## Li2CuP (space group P6_3/mmc), cadmium dopant on a lithium site, sublattice concentration 1/16
PBE results
ΔE_sub: 1.99 eV

## Ta2NbN3(0 1 0) surface (space group Ima2), 4.5 Å thin film
LDA results
work function φ: 4.63 eV

## Cd5MgS5Se(10-10) surface (space group P31m), 12.4 Å thin film
PBEsol results
theoretical E_gap: 1.79 eV

## WZ InAs(10-10) surface, 7.4 Å thin film
r2SCAN results
electron affinity: 4.03 eV
experiment: InAs (phase not stated): electron affinity 4.9 eV (vacuum-cleaved surface)

## WTiO4(1 0 0) surface (space group Pmma), 5.9 Å thin film
PBEsol results
work function φ: 3.99 eV

## TiGeO4(0 0 1) surface (space group I4_1/a), 10.2 Å thin film
HSE06 results
electron affinity: 4.18 eV

## WGeSi(1 1 0) surface (space group I4mm), 6.9 Å thin film
PBEsol results
E_surf: 2.21 J m⁻²

## RbPb2AsBr2(11-20) surface (space group P-6m2), 8.6 Å thin film
LDA results
remark: doubtful: it includes the strain energy of another functional's geometry
E_surf: 0.34 J m⁻²

## LaScTa2O8 (space group C2)
PBEsol results
remark: doubtful
hole effective mass (harmonic mean over directions): 2.238 m_0

## LiSi2N3(1 1 0) surface (space group Cmc2_1), 4.6 Å thin film
LDA results
VBM depth below vacuum: 5.55 eV

## FeCo (space group Pm-3m)
PBEsol results
remark: doubtful
electronic DOS in a window of about ±0.4 eV centered on the Fermi energy: 0.739 states/eV per atom
degree of spin polarisation around E_F: -56.99 %

## ZrTiSi2 (space group Pmn21)
SevenNet-l3i5 (machine-learned potential) results
Hill-averaged shear modulus G_H: 76.39 GPa
VRH-averaged elastic modulus E: 194.5 GPa